DFT results

ScAlCO (P63mc, #186) | r2SCAN | peak electromechanical coupling k² of the shear thickness mode: 3.1 % | maximum effective transverse piezoelectric stress constant of a clamped thin film: 0.88 C m⁻² | highest piezoelectric harvester figure of merit: 6.3 GPa
Lu2Si2O7 (P43212) | r2SCAN | peak electromechanical coupling k² of the shear thickness mode: 0.0 % | maximum effective transverse piezoelectric stress constant of a clamped thin film: 0.08 C m⁻² | highest piezoelectric harvester figure of merit: 0.1 GPa
Ga4SnSb2Se (I-42m, #121) | r²SCAN+rVV10 and r²SCAN | peak electromechanical coupling k² of the shear thickness mode: 2.2 % | maximum effective transverse piezoelectric stress constant of a clamped thin film: 0.37 C m⁻² | highest piezoelectric harvester figure of merit: 0.9 GPa
Sr2Ca2SbAsO (I4mm, #107) | r²SCAN+rVV10 and r²SCAN | peak electromechanical coupling k² of the shear thickness mode: 1.6 % | maximum effective transverse piezoelectric stress constant of a clamped thin film: 0.28 C m⁻² | highest piezoelectric harvester figure of merit: 0.51 GPa
Mg2CdTeSe2 (Cmc21, #36) | r²SCAN+rVV10 and r²SCAN | peak electromechanical coupling k² of the shear thickness mode: 3.4 % | maximum effective transverse piezoelectric stress constant of a clamped thin film: 0.30 C m⁻² | highest piezoelectric harvester figure of merit: 1.3 GPa
MgAl2TeSe3 (P1) | r²SCAN+rVV10 and r²SCAN | peak electromechanical coupling k² of the shear thickness mode: 2.0 % | maximum effective transverse piezoelectric stress constant of a clamped thin film: 0.24 C m⁻² | highest piezoelectric harvester figure of merit: 0.83 GPa
Ag2GaBO4 (I-4) | r2SCAN | peak electromechanical coupling k² of the shear thickness mode: 3.8 % | maximum effective transverse piezoelectric stress constant of a clamped thin film: 0.61 C m⁻² | highest piezoelectric harvester figure of merit: 3.7 GPa
LaMgMnSnO6 (Pc, #7) | r²SCAN+U and HSE06 | peak electromechanical coupling k² of the shear thickness mode: 6.9 % | maximum effective transverse piezoelectric stress constant of a clamped thin film: 1.28 C m⁻² | highest piezoelectric harvester figure of merit: 9.4 GPa
MgCd7O8 (P3m1, #156) | r2SCAN | peak electromechanical coupling k² of the shear thickness mode: 38.9 % | maximum effective transverse piezoelectric stress constant of a clamped thin film: 1.98 C m⁻² | highest piezoelectric harvester figure of merit: 32.3 GPa
Sr2MgSbAs (Cmc21, #36) | r²SCAN+rVV10 and r²SCAN | peak electromechanical coupling k² of the shear thickness mode: 4.9 % | maximum effective transverse piezoelectric stress constant of a clamped thin film: 0.46 C m⁻² | highest piezoelectric harvester figure of merit: 1.7 GPa
Zn3CrN4 (Pmn21, #31) | r2SCAN | peak electromechanical coupling k² of the shear thickness mode: 2.2 % | maximum effective transverse piezoelectric stress constant of a clamped thin film: 0.72 C m⁻² | highest piezoelectric harvester figure of merit: 3.7 GPa
POF (P21, #4) | r²SCAN+rVV10 and r²SCAN | peak electromechanical coupling k² of the shear thickness mode: 7.2 % | maximum effective transverse piezoelectric stress constant of a clamped thin film: 0.22 C m⁻² | highest piezoelectric harvester figure of merit: 1.2 GPa
Na2HPO3·5H2O (Pmn21, #31) | r²SCAN+rVV10 and r²SCAN | peak electromechanical coupling k² of the shear thickness mode: 3.1 % | maximum effective transverse piezoelectric stress constant of a clamped thin film: 0.07 C m⁻² | highest piezoelectric harvester figure of merit: 0.13 GPa
Sr3C3Te (P-6m2, #187) | r2SCAN | peak electromechanical coupling k² of the shear thickness mode: 28.2 % | maximum effective transverse piezoelectric stress constant of a clamped thin film: 1.34 C m⁻² | highest piezoelectric harvester figure of merit: 14.6 GPa
Ag3NbTe2S2 (Cmm2, #35) | r²SCAN+rVV10 and r²SCAN | peak electromechanical coupling k² of the shear thickness mode: 1.9 % | maximum effective transverse piezoelectric stress constant of a clamped thin film: 0.12 C m⁻² | highest piezoelectric harvester figure of merit: 0.26 GPa
CdSbP (C2, #5) | r²SCAN+rVV10 and r²SCAN | peak electromechanical coupling k² of the shear thickness mode: 1.4 % | maximum effective transverse piezoelectric stress constant of a clamped thin film: 0.77 C m⁻² | highest piezoelectric harvester figure of merit: 3.5 GPa
Ba2Cu2SeSF2 (P4mm, #99) | r2SCAN | peak electromechanical coupling k² of the shear thickness mode: 0.1 % | maximum effective transverse piezoelectric stress constant of a clamped thin film: 0.05 C m⁻² | highest piezoelectric harvester figure of merit: 0.02 GPa
ZnMnIn4S8 (Cm) | r²SCAN+rVV10 and PBEsol+U | peak electromechanical coupling k² of the shear thickness mode: 1.2 % | maximum effective transverse piezoelectric stress constant of a clamped thin film: 0.14 C m⁻² | highest piezoelectric harvester figure of merit: 0.21 GPa
CaMg3Si4O12 (C2, #5) | r2SCAN | peak electromechanical coupling k² of the shear thickness mode: 0.9 % | maximum effective transverse piezoelectric stress constant of a clamped thin film: 0.28 C m⁻² | highest piezoelectric harvester figure of merit: 1.2 GPa
Ag3VSe4 (P-43m) | r²SCAN+rVV10 and r²SCAN | peak electromechanical coupling k² of the shear thickness mode: 4.3 % | maximum effective transverse piezoelectric stress constant of a clamped thin film: 0.19 C m⁻² | highest piezoelectric harvester figure of merit: 0.61 GPa
Ca3LaAs3 (P213, #198) | r²SCAN+rVV10 and r²SCAN | peak electromechanical coupling k² of the shear thickness mode: 1.1 % | maximum effective transverse piezoelectric stress constant of a clamped thin film: 0.31 C m⁻² | highest piezoelectric harvester figure of merit: 0.47 GPa
YAlCO (P63mc, #186) | r2SCAN | peak electromechanical coupling k² of the shear thickness mode: 6.9 % | maximum effective transverse piezoelectric stress constant of a clamped thin film: 1.21 C m⁻² | highest piezoelectric harvester figure of merit: 10.3 GPa
LaP3O9·3H2O (P-6) | r2SCAN | peak electromechanical coupling k² of the shear thickness mode: 2.0 % | maximum effective transverse piezoelectric stress constant of a clamped thin film: 0.21 C m⁻² | highest piezoelectric harvester figure of merit: 0.72 GPa
B2AsP (P-4m2, #115) | r2SCAN | peak electromechanical coupling k² of the shear thickness mode: 0.2 % | maximum effective transverse piezoelectric stress constant of a clamped thin film: 0.16 C m⁻² | highest piezoelectric harvester figure of merit: 0.33 GPa
Ga3AsTeSe2 (Cm, #8) | r²SCAN+rVV10 and r²SCAN | peak electromechanical coupling k² of the shear thickness mode: 0.9 % | maximum effective transverse piezoelectric stress constant of a clamped thin film: 0.17 C m⁻² | highest piezoelectric harvester figure of merit: 0.28 GPa
CuSiAsS (R3m, #160) | r2SCAN | peak electromechanical coupling k² of the shear thickness mode: 0.3 % | maximum effective transverse piezoelectric stress constant of a clamped thin film: 0.14 C m⁻² | highest piezoelectric harvester figure of merit: 0.2 GPa
InAlN2 (Pna21, #33) | r2SCAN | peak electromechanical coupling k² of the shear thickness mode: 5.6 % | maximum effective transverse piezoelectric stress constant of a clamped thin film: 0.99 C m⁻² | highest piezoelectric harvester figure of merit: 9.6 GPa
CrAsTe (P213, #198) | r²SCAN and PBEsol+U | peak electromechanical coupling k² of the shear thickness mode: 0.0 % | maximum effective transverse piezoelectric stress constant of a clamped thin film: 0.06 C m⁻² | highest piezoelectric harvester figure of merit: 0.02 GPa
ZnGa2TeSe3 (P1, #1) | r²SCAN+rVV10 and r²SCAN | peak electromechanical coupling k² of the shear thickness mode: 0.3 % | maximum effective transverse piezoelectric stress constant of a clamped thin film: 0.10 C m⁻² | highest piezoelectric harvester figure of merit: 0.1 GPa
ScNbIr2Sb2 (Pmn21, #31) | r2SCAN | peak electromechanical coupling k² of the shear thickness mode: 1.0 % | maximum effective transverse piezoelectric stress constant of a clamped thin film: 0.47 C m⁻² | highest piezoelectric harvester figure of merit: 1.1 GPa
AgAuCr2Se4 (P-6m2, #187) | r²SCAN and PBEsol+U | peak electromechanical coupling k² of the shear thickness mode: 0.0 % | maximum effective transverse piezoelectric stress constant of a clamped thin film: 0.04 C m⁻² | highest piezoelectric harvester figure of merit: 0.02 GPa
SrZrTeO6 (P312) | r2SCAN | peak electromechanical coupling k² of the shear thickness mode: 0.8 % | maximum effective transverse piezoelectric stress constant of a clamped thin film: 0.32 C m⁻² | highest piezoelectric harvester figure of merit: 0.97 GPa